Computed values

| Formula | System | Functional | Remark | Net W growth per cycle (400 °C) [atoms/nm²] |
|---|---|---|---|---|
| tungsten thermal ALD on the W(110) surface by alternating WOCl4 and HCHO pulses | doses: 10 Pa for 2 s then 100 Pa for 10 s, with 5 s purges | a mean-field microkinetic model on r²SCAN+rVV10//rev-vdW-DF2 (worse than guessing on published processes) | this model missed its lab check; saturation is unsure, as dense layers rebuild the surface; no growth of W, with solid W17O47 favoured; that may be false, as this functional puts deposition too far uphill | 0.00 |